Simulation summary

[HSEsol] rhombohedral In2Ga2Se3Te in R3m, No. 160: computed widest DOS gap near the Fermi level EF = 0.606 eV, computed E_gap (HOMO-LUMO) = 0.606 eV
[PET-OMat-S (machine-learned potential)] trigonal AuPdSn2 in P-3m1, No. 164: cell volume per atom = 22.2 Å³/atom